DFT results

Task: estimate the transition-state theory on r2SCAN+rVV10 result for the reaction C8H10N* + H2 → PhNMe2 + H* at a full inhibitor layer of N,N-dimethylaniline (bound by PhNMe2 → C8H10N* + ½ H2; 1.9 per nm²) on bare Ru(0001) (1.57 nm² cell, gas at 10 Pa) (remark: this method missed its lab check on layers' densities and losses; a lower path may exist; the loss may only thin the layer; the saddle may be that of another motion).
Answer: log10 of the net rate per site in s⁻¹, ignoring competing reactions (150 °C) -13.0, log10 of the net rate per site in s⁻¹, ignoring competing reactions (250 °C) -7.6, log10 of the net rate per site in s⁻¹, ignoring competing reactions (350 °C) -4.8 and log10 of the net rate per site in s⁻¹, ignoring competing reactions (450 °C) -2.9

Task: estimate the transition-state theory on ωB97M-V//r2SCAN+rVV10 result for the reaction Hf(NMe2)4 → Hf(NMe2)3* + NMe2* (Hf(NMe2)4 = tetrakis(dimethylamido)hafnium) at a full inhibitor layer of butanethiol (bound by BuSH → C4H9S* + H*; 0.8 per nm²) on bare amorphous HfO2 (1.19 nm² cell, gas at 10 Pa) (remark: not checked against measurements; an unconfirmed saddle; one patch of a glass that a learned potential made; the product can fall back, so it assumes a further step that takes 1 s; with estimated vibrations).
Answer: log10 of the net rate per site in s⁻¹, ignoring competing reactions (150 °C) -11.8, log10 of the net rate per site in s⁻¹, ignoring competing reactions (250 °C) -9.5 and log10 of the net rate per site in s⁻¹, ignoring competing reactions (350 °C) -7.9

Q: What does transition-state theory on r2SCAN+rVV10 give for the reaction MoCl5 → MoCl4* + Cl* at a full inhibitor layer of octylphosphonic acid (bound by OctPO3H2 → PC8H18O3* + ½ H2; 5.9 per nm²), less one molecule per cell, on bare Mo(110) (1.54 nm² cell, gas at 10 Pa) (remark: not checked against measurements; a product has no bond to the surface, and might desorb; each molecule is taken to wait as the bound ion; from a constrained structure, not a true saddle; the adsorbed precursor is ionized, so this holds only at about one per cell; the reference layer relaxed to a lower form; the top may be a constrained point on the way into the layer; with estimated vibrations)?
A: The log10 of the net rate per site in s⁻¹, ignoring competing reactions (250 °C) is -4.4, the log10 of the net rate per site in s⁻¹, ignoring competing reactions (400 °C) is -2.5 and the log10 of the net rate per site in s⁻¹, ignoring competing reactions (550 °C) is -2.2.

Task: estimate the transition-state theory on rev-vdW-DF2//r2SCAN+rVV10 result for the reaction Ru(C5H5)(CO)2* + H2 → RuH(C5H5)(CO)2* + H* (with that H on an atom that held the fragment) on amorphous TiO2 with 4.1 OH per nm², carrying the product of O-H* + RuCpEt(CO)2 → O-Ru(C5H5)(CO)2* + C2H6 (1.46 nm² cell, gas at 10 Pa) (remark: not checked against measurements; a by-product's leaving isn't counted; a product has no bond to the surface, and might desorb; one patch of a glass that a learned potential made; other bonds change too; the product can fall back, so it assumes a further step that takes 1 s).
Answer: log10 of the net rate per site in s⁻¹, ignoring competing reactions (150 °C) -11.6, log10 of the net rate per site in s⁻¹, ignoring competing reactions (250 °C) -8.7, log10 of the net rate per site in s⁻¹, ignoring competing reactions (350 °C) -7.2 and log10 of the net rate per site in s⁻¹, ignoring competing reactions (450 °C) -7.4

Q: What does transition-state theory on optB88-vdW//r2SCAN+rVV10 give for the reaction C3H7O* + H2 → iPrOH + H* at a full inhibitor layer of isopropanol (bound by iPrOH → C3H7O* + ½ H2; 3.4 per nm²) on clean copper (111) surface (1.48 nm² cell, gas at 10 Pa) (remark: r2SCAN+rVV10 missed its lab check on layers' densities and losses)?
A: The log10 of the net rate per site in s⁻¹, ignoring competing reactions (150 °C) is -3.8, the log10 of the net rate per site in s⁻¹, ignoring competing reactions (250 °C) is -2.5, the log10 of the net rate per site in s⁻¹, ignoring competing reactions (350 °C) is -1.7 and the log10 of the net rate per site in s⁻¹, ignoring competing reactions (450 °C) is -1.1.

Q: What does transition-state theory on rev-vdW-DF2//r2SCAN+rVV10 give for the reaction [C2H5O]* + Mo(cht)(CO)3 → [C2H5O]Mo(cht)(CO)2* + CO (Mo(cht)(CO)3 = tricarbonyl(cycloheptatriene)molybdenum) at a full inhibitor layer of ethanol (bound by EtOH → C2H5O* + ½ H2; 6.7 per nm²) on clean tungsten (110) surface (1.48 nm² cell, gas at 10 Pa) (remark: not checked against measurements; from a constrained structure, not a true saddle; the final products' energy is unknown; with estimated vibrations)?
A: The log10 of the net rate per site in s⁻¹, ignoring competing reactions (150 °C) is -55.1, the log10 of the net rate per site in s⁻¹, ignoring competing reactions (250 °C) is -45.4 and the log10 of the net rate per site in s⁻¹, ignoring competing reactions (350 °C) is -38.9.

Q: What does transition-state theory on r2SCAN+rVV10 give for the reaction O-H* + HfCl4 → O-HfCl3* + HCl on dried a-SiO2 with strained, exposed Si sites and 1.4 free OH/nm² (1.45 nm² cell, gas at 10 Pa) (remark: this method missed its lab check on sticking probabilities; a lower path may exist; one patch of a glass that a learned potential made; the slab has a lower form; with estimated vibrations)?
A: The log10 of the net rate per site in s⁻¹, ignoring competing reactions (150 °C) is 2.7, the log10 of the net rate per site in s⁻¹, ignoring competing reactions (250 °C) is 2.5, the log10 of the net rate per site in s⁻¹, ignoring competing reactions (350 °C) is 2.0 and the log10 of the net rate per site in s⁻¹, ignoring competing reactions (450 °C) is 1.7.

Task: estimate the transition-state theory on rev-vdW-DF2//r2SCAN+rVV10 result for the reaction [C2H5S]* + Ru(tmm)(CO)3 → [C2H5S]Ru(tmm)(CO)2* + CO (Ru(tmm)(CO)3 = tricarbonyl(trimethylenemethane)ruthenium) at a full inhibitor layer of diethyl sulfide (bound by Et2S → C2H5S* + C2H5*; 2.2 per nm²), less one molecule per cell, on clean TiN(100) (1.78 nm² cell, gas at 10 Pa) (remark: not checked against measurements; a spectator ligand has slipped on or left its metal; an unconfirmed saddle; the separated products may be too high; the top may be a constrained point on the way into the layer; with estimated vibrations).
Answer: log10 of the net rate per site in s⁻¹, ignoring competing reactions (150 °C) -10.3, log10 of the net rate per site in s⁻¹, ignoring competing reactions (250 °C) -8.8 and log10 of the net rate per site in s⁻¹, ignoring competing reactions (350 °C) -7.8

Q: What does transition-state theory on r2SCAN+rVV10 give for the reaction Ru(EtCp)2 → C14H17Ru* + H* (by C-H scission; Ru(EtCp)2 = bis(ethylcyclopentadienyl)ruthenium) at a full inhibitor layer of butanethiol (bound by BuSH + OH* → C4H9S* + H2O; 3.8 per nm²), less one molecule per cell, on native-oxide model for ruthenium consisting of a disordered RuO2 layer on Ru(0001) with 3.8 OH per square nanometre (1.57 nm² cell, gas at 10 Pa) (remark: not checked against measurements; an unconfirmed saddle; its electronic state is in doubt; one patch of a glass that a learned potential made; the product can fall back, so it assumes a further step that takes 1 s; the reference layer relaxed to a lower form; with estimated vibrations)?
A: The log10 of the net rate per site in s⁻¹, ignoring competing reactions (150 °C) is -27.2, the log10 of the net rate per site in s⁻¹, ignoring competing reactions (250 °C) is -24.8 and the log10 of the net rate per site in s⁻¹, ignoring competing reactions (350 °C) is -23.1.

Q: What does transition-state theory on rev-vdW-DF2//r2SCAN+rVV10 give for the reaction [C6H5N]H* + MoO2Cl2 → [C6H5N]MoO2Cl* + HCl at a full inhibitor layer of aniline (bound by aniline → C6H6N* + ½ H2; 3.9 per nm²) on bare cubic-phase TaN(100) with a distortion (1.54 nm² cell, gas at 10 Pa) (remark: not checked against measurements; from a constrained structure, not a true saddle; its electronic state is in doubt; the adsorbed precursor is ionized, so this holds only at about one per cell; the ideal slab's distortion is peculiar to this cell; with estimated vibrations)?
A: The log10 of the net rate per site in s⁻¹, ignoring competing reactions (250 °C) is -18.8, the log10 of the net rate per site in s⁻¹, ignoring competing reactions (400 °C) is -15.2 and the log10 of the net rate per site in s⁻¹, ignoring competing reactions (550 °C) is -12.9.

Q: What does transition-state theory on r2SCAN+rVV10 give for the reaction F* + Hf(MeCp)2Me(OMe) → Me* + Hf(MeCp)2F(OMe) (Hf(MeCp)2Me(OMe) = methoxo(methyl)bis(methylcyclopentadienyl)hafnium) on amorphous Al2O3 with 7.2 F per nm² (2.22 nm² cell, gas at 10 Pa) (remark: this method missed its lab check on sticking probabilities; a lower path may exist; an unconfirmed saddle; one patch of a glass that a learned potential made; other bonds change too; the slab has a lower form; with estimated vibrations)?
A: The log10 of the net rate per site in s⁻¹, ignoring competing reactions (150 °C) is -6.4, the log10 of the net rate per site in s⁻¹, ignoring competing reactions (250 °C) is -2.8, the log10 of the net rate per site in s⁻¹, ignoring competing reactions (350 °C) is -0.7 and the log10 of the net rate per site in s⁻¹, ignoring competing reactions (450 °C) is -0.9.

Q: What does transition-state theory on rev-vdW-DF2//r2SCAN+rVV10 give for the reaction [C6H5N]H* + HfCl4 → [C6H5N]HfCl3* + HCl at a full inhibitor layer of aniline (bound by aniline → C6H6N* + ½ H2; 3.4 per nm²) on bare W-terminated (0001) WC (0.88 nm² cell, gas at 10 Pa) (remark: not checked against measurements; from a constrained structure, not a true saddle; the layer has a lower form; the products lie above the transition state; with estimated vibrations)?
A: The log10 of the net rate per site in s⁻¹, ignoring competing reactions (150 °C) is -6.5, the log10 of the net rate per site in s⁻¹, ignoring competing reactions (250 °C) is -5.4 and the log10 of the net rate per site in s⁻¹, ignoring competing reactions (350 °C) is -4.6.

Task: estimate the transition-state theory on rev-vdW-DF2//r2SCAN+rVV10 result for the reaction MoCl5 → MoCl4* + Cl* at a full inhibitor layer of aniline (bound by aniline → C6H6N* + ½ H2; 2.4 per nm²) on bare Ta(110) (1.23 nm² cell, gas at 10 Pa) (remark: not checked against measurements; a product has no bond to the surface, and might desorb; the adsorbed precursor is ionized, so this holds only at about one per cell; the product can fall back, so it assumes a further step that takes 1 s; with estimated vibrations).
Answer: log10 of the net rate per site in s⁻¹, ignoring competing reactions (250 °C) 2.6, log10 of the net rate per site in s⁻¹, ignoring competing reactions (400 °C) -1.4 and log10 of the net rate per site in s⁻¹, ignoring competing reactions (550 °C) -3.9

Q: What does transition-state theory on r2SCAN+rVV10 give for the reaction Ru(tmm)(CO)3 → Ru(tmm)(CO)2* + CO* (Ru(tmm)(CO)3 = tricarbonyl(trimethylenemethane)ruthenium) at a full inhibitor layer of butylphosphonic acid (bound by BuPO3H2 → PC4H10O3* + ½ H2; 4.8 per nm²), less one molecule per cell, on clean platinum (111) surface (1.67 nm² cell, gas at 10 Pa) (remark: not checked against measurements; from a constrained structure, not a true saddle; the reference layer relaxed to a lower form; the top may be a constrained point on the way into the layer; with estimated vibrations)?
A: The log10 of the net rate per site in s⁻¹, ignoring competing reactions (150 °C) is -13.3, the log10 of the net rate per site in s⁻¹, ignoring competing reactions (250 °C) is -11.0 and the log10 of the net rate per site in s⁻¹, ignoring competing reactions (350 °C) is -9.5.

Q: What does transition-state theory on HSE06-D3(BJ)//r2SCAN+rVV10 give for the reaction Mo(PhEt)2 → Mo(PhEt)* + PhEt (Mo(PhEt)2 = bis(ethylbenzene)molybdenum) on β-Si3N4(0001) with 6.0 OH/nm² and 6.0 NH/nm² (1.50 nm² cell, gas at 10 Pa) (remark: r2SCAN+rVV10 missed its lab check on sticking probabilities; a higher saddle may lie on the way; a lower path may exist; an upper limit; the final products' energy is unknown; the product isn't quite the equation's; the slab has a lower form; with estimated vibrations)?
A: The log10 of the net rate per site in s⁻¹, ignoring competing reactions (150 °C) is -18.3, the log10 of the net rate per site in s⁻¹, ignoring competing reactions (250 °C) is -15.1, the log10 of the net rate per site in s⁻¹, ignoring competing reactions (350 °C) is -12.9 and the log10 of the net rate per site in s⁻¹, ignoring competing reactions (450 °C) is -11.3.